trigonal AlCuW (0001) in P3_112, No. 151 (10.6 Å thick) was studied in BLYP (remark: doubtful: it includes the strain energy of another functional's geometry), where its surface energy equals 0.91 J/m^2.
monoclinic O8Pb2Ti3 (110) in C2/m, No. 12 (16.0 Å thick) was studied in MACE-MPA-0 (machine-learned potential), where its surface energy equals 0.44 J/m^2.
The (101) surface of BaMgCu in P4/nmm (7.8 Å film) was studied in hybrid DFT (HSE06) (remark: doubtful: it includes the strain energy of another functional's geometry), where its surface energy equals 0.55 J/m^2.
orthorhombic Ni3RhSi2 (010) in Pmc2_1, No. 26 (6.9 Å thick) was studied in SevenNet-l3i5 (machine-learned potential), where its surface energy equals 1.85 J/m^2.